DFT results

## OH-terminated amorphous SiO$_{2}$ (4.1 OH nm⁻²), H2O adsorbed on a full inhibitor layer of trimethoxy(propyl)silane (bound by Si(nPr)(OMe)3 + H* → SiC5H13O2* + CH4O; 2.8 per nm²), 1.45 nm² periodic slab model
transition-state theory on optB88-vdW//r²SCAN+rVV10 results
remark: r2SCAN+rVV10 missed its lab check on layers' densities and losses; one patch of a glass that a learned potential made; the slab has a lower form
Arrhenius E$_{des}$ for intact molecular desorption at 250 °C: 0.33 eV
log10[k$_{des}$,mol (s⁻¹)] at 150 °C: 12.0
log10[k$_{des}$,mol (s⁻¹)] at 250 °C: 12.8

## a-Al$_{2}$O$_{3}$ with 7.2 F/nm², MoOCl4 adsorbed, 1.11 nm² periodic slab model
transition-state theory on HSE06-D3(BJ)//r²SCAN+rVV10 results
remark: not checked against measurements; includes a rearrangement of the surface; one patch of a glass that a learned potential made; the slab has a lower form
Arrhenius E$_{des}$ for intact molecular desorption at 250 °C: 1.24 eV
log10[k$_{des}$,mol (s⁻¹)] at 150 °C: 2.5
log10[k$_{des}$,mol (s⁻¹)] at 250 °C: 5.3
log10[k$_{des}$,mol (s⁻¹)] at 350 °C: 7.2
log10[k$_{des}$,mol (s⁻¹)] at 450 °C: 8.6

## bare tungsten(110), HCOOH adsorbed, 1.13 nm² periodic slab model
transition-state theory on optB88-vdW//r²SCAN+rVV10 results
remark: not checked against measurements
Arrhenius E$_{des}$ for intact molecular desorption at 250 °C: 1.73 eV
log10[k$_{des}$,mol (s⁻¹)] at 150 °C: -2.3
log10[k$_{des}$,mol (s⁻¹)] at 250 °C: 1.7
log10[k$_{des}$,mol (s⁻¹)] at 350 °C: 4.3
log10[k$_{des}$,mol (s⁻¹)] at 450 °C: 6.2

## bare ruthenium(0001), (dimethylamino)dimethyl(3,3,3-trifluoropropyl)silane adsorbed, 1.01 nm² periodic slab model
transition-state theory on optB88-vdW//r²SCAN+rVV10 results
remark: not checked against measurements
Arrhenius E$_{des}$ for intact molecular desorption at 250 °C: 1.33 eV
log10[k$_{des}$,mol (s⁻¹)] at 150 °C: 4.1
log10[k$_{des}$,mol (s⁻¹)] at 250 °C: 7.1
log10[k$_{des}$,mol (s⁻¹)] at 350 °C: 9.2
log10[k$_{des}$,mol (s⁻¹)] at 450 °C: 10.6

## amorphous Si$_{3}$N$_{4}$ with surface densities of 4.3 NH$_{2}$ and 4.3 NH per nm², bis(ethylcyclopentadienyl)ruthenium adsorbed on a full inhibitor layer of acetic acid (bound by AcOH + NH2* → C2H3O2* + NH3; 4.3 per nm²), less one molecule per cell,, 1.16 nm² periodic slab model
transition-state theory on HSE06-D3(BJ)//r²SCAN+rVV10 results
remark: not checked against measurements; one patch of a glass that a learned potential made; the slab has a lower form; with estimated vibrations
Arrhenius E$_{des}$ for intact molecular desorption at 250 °C: 0.86 eV
log10[k$_{des}$,mol (s⁻¹)] at 150 °C: 8.0
log10[k$_{des}$,mol (s⁻¹)] at 250 °C: 10.0
log10[k$_{des}$,mol (s⁻¹)] at 350 °C: 11.3

## amino-functionalized HfO$_{2}$(001) (monoclinic phase, μ-NH$_{2}$ coverage 3.8/nm², μ-OH coverage 3.8/nm²), butanethiol adsorbed, 1.06 nm² periodic slab model
transition-state theory on r²SCAN+rVV10 results
remark: not checked against measurements; the slab has a lower form
Arrhenius E$_{des}$ for intact molecular desorption at 250 °C: 0.74 eV
log10 of the pre-exponential factor for molecular desorption in s⁻¹ at 250 °C: 17.7
log10[k$_{des}$,mol (s⁻¹)] at 150 °C: 8.9
log10[k$_{des}$,mol (s⁻¹)] at 250 °C: 10.6
log10[k$_{des}$,mol (s⁻¹)] at 350 °C: 11.7
log10[k$_{des}$,mol (s⁻¹)] at 450 °C: 12.5